DFT results

## amorphous Ga-Zn oxide (Ga:Zn = 1:5), H atom (of a hydroxyl; nearest O at 0.993 and 1.78 Å; its O has Zn at 1.92 Å (which has 4 O), Zn at 2.03 Å (4 O), Zn at 2.14 Å (4 O)) at interstitial H (charge -1; as a hydroxyl; nearest metals Zn at 2.4 Å, Zn at 2.4 Å, Zn at 2.6 Å, Zn at 2.6 Å and Zn at 2.7 Å)
DFT-r2SCAN results
remark: such values missed their lab check, which had only other elements; a learned potential made the glass; metals trap two of the electrons, and in HSE06 such forms are almost never as stable as charge +1; includes a lasting rearrangement of the glass
C_Q(²H): 0.212 MHz
asymmetry ηQ of the quadrupole coupling tensor: 0.07

## 5-layer stack of WSe2 in AbA BcB CaC BcB CbC stacking, sites lettered from the bottom, anions in capitals
rev-vdW-DF2 results
remark: not checked against measurements
valence band edge referenced to the upper vacuum level: -5.066 eV
conduction band edge with respect to the vacuum level above the slab: -4.017 eV

## gas-phase dissociative ionization e⁻ + BiPh2 → BiPh + Ph⁺ + 2 e⁻
B2GP-PLYP-D3(BJ)//ωB97X-D3(BJ) results
remark: not checked against measurements
Eth (thermochemical, 0 K): 10.48 eV

## pristine copper (111) substrate, F atom (bonded to Hf, and to Cu of the surface; one of 2 alike) of intact adsorbed HfF4, coverage 1.14 per nm²
PBEsol ΔSCF on r²SCAN+rVV10 geometries results
remark: its lab check passed, but had no case like this
Fermi-referenced F 1s XPS binding energy calibrated to a single measured peak: 684.15 eV

## gaseous SrI2⁺, doublet, rearranged, cation of: strontium diiodide
ωB97X-D3(BJ) results
ZPE correction: 0.030 eV

## amorphous oxide with a metal composition of In:Ga:Zn = 4:2:3, In atom (bonded to 5 O at 2.09 to 2.29 Å), defect-free, quenched sample 1
DFT-r2SCAN results
remark: such values missed their lab check, which had only other elements; a learned potential made the glass; the sign means little, as η is near 1
¹¹⁵In quadrupole coupling C_Q (eQV_zz/h): 78 MHz
asymmetry ηQ of the quadrupole coupling tensor: 0.93

## bare Ta(110), ordered monolayer of the thiol C8H18S (R-SH → RS* + ½ H2, R = octyl), 4.35 molecules per nm², 1 per cell
rev-vdW-DF2 results
remark: not checked against measurements
reaction energy per molecule relative to the uncoated surface and gas-phase molecules (negative = favorable): -3.37 eV
ΔE_rxn per unit area (vs uncoated surface + gas, negative if exothermic): -14.6 eV/nm²
Φ_bare: 5.03 eV

## aqueous reaction Si(NH₂)₂(OH)-N(SiH₃)₂ + HF + H₃O⁺ (Si–N cleavage, silicon nitride cluster model), 3 further explicit waters, etchant at 1 mol/L, its parts already together, associative path
PBE0-D3(BJ)/SMD//B3LYP-D4 results
remark: this method missed its lab check
Gibbs free energy of the third intermediate (adduct) relative to the separated reactants at 25 °C: -90.5 kJ/mol
free energy of the adduct INT4 relative to the isolated reactants at 25 °C: -83.4 kJ/mol
Gibbs energy at 25 °C of transition state 5 (2 hydrogen transfers) with respect to the infinitely separated reactants: -54.6 kJ/mol
Gibbs energy change from the separated reactants to the fifth intermediate (adduct) at 25 °C: -92.7 kJ/mol
G(TS6, Si-N breaking) − G(separated reactants) at 25 °C: -75.8 kJ/mol
G(product complex) − G(separated reactants) at 25 °C: -132.7 kJ/mol

## polar orthorhombic (Pca21) Hf0.5Zr0.5O2 with Ce on 6.25% of the cation sites, (111) film at -1% biaxial strain, one quasi-random Hf15Zr15Ce2O64 cell, uniform polarization reversal with oxygen crossing the cation planes, through Pbcm
HSE06 on r²SCAN+rVV10 geometries results
remark: not checked against measurements
transition-state energy for polarization switching, relative to the initial polar state: 171.8 meV per formula unit

## amorphous In-Ga-Zn oxide (In:Ga:Zn = 2:2:1), O atom (bonded to 4 In; 3.00 Å from the defect) at interstitial H (charge -1; as H on metal; nearest metals Ga at 1.6 Å, In at 2.7 Å, Zn at 2.8 Å, In at 3.1 Å and Ga at 3.5 Å)
LAK on r²SCAN geometries results
remark: such values missed their lab check; a learned potential made the glass; usually not the lowest form at this charge; includes a lasting rearrangement of the glass
¹⁷O quadrupolar coupling constant C_Q: -2.03 MHz

## O₃ adsorption on OH- and H-covered Ge(100)-2×1, one OH and one H per dimer, all OH on the same side of the row, coverage 0.78 per nm², intact
HSE06-D3//r²SCAN+rVV10 results
remark: not checked against measurements; at best metastable, as a reacted form is lower in r2SCAN+rVV10; a bond of the surface opens
adsorption energy E_ads (negative = exothermic): -1.12 eV

## CH₃N(CH₃)CH₂CHN(CH₃)CH₃* dissociation to CH₃N(CH₃)CH₂CN(CH₃)CH₃* + H* on the NiAl(110) surface exposing both Al and Ni
harmonic transition-state theory on rev-vdW-DF2 results
remark: this method missed its lab check on barriers
log10 k_fwd (s⁻¹) at 200 °C: 4.8
log10 k_fwd (s⁻¹) at 300 °C: 6.3
log10 k_fwd (s⁻¹) at 400 °C: 7.4
common logarithm of the rate constant of the back reaction in s⁻¹ per site, at 300 °C and unit coverages: 7.1

## SiO/Mo(321)
detailed balance with unit sticking on rev-vdW-DF2 results
remark: this method missed its lab check on binding energies
log10(k_des/s⁻¹) at 200 °C: -30.4
log10(k_des/s⁻¹) at 300 °C: -22.2
log10(k_des/s⁻¹) at 400 °C: -16.5

## HfSiO₄ in I4₁/amd, interstitial ruthenium atom
G0W0@r²SCAN + r²SCAN relaxation energies results
remark: a lower state may be missing; less sure for a partly filled d or f shell; a charge may not be stable; the host's gap may be too narrow; not converged with the cell's size; not checked against measurements
(2+/1+) double donor level above the valence band: 4.26 eV
(1+/0) donor level above the valence band: 4.56 eV

## o-HfO₂:Ce (Pca2₁, 6.25% of cations) with the dopants filling successive neighbouring cation planes stacked along [010], stress-free, Hf30Ce2O64 cell, lowest unconstrained path found for polarization reversal in 32 formula units
HSE06 on r²SCAN+rVV10 geometries results
calculated band-gap energy (at the transition state): 4.07 eV

## gas-phase oxygen transfer Ir(acac)(CO)2 + N2O → IrO(acac)(CO)2 + N2, acac: acetylacetonate
PBE0-D3(BJ)//ωB97X-D3(BJ) results
remark: the same calculation in ωB97M-V missed its lab check on activation energies
enthalpy of the singlet transition state for step 2 of 2 relative to the separated reactants at 298 K: 187.9 kJ/mol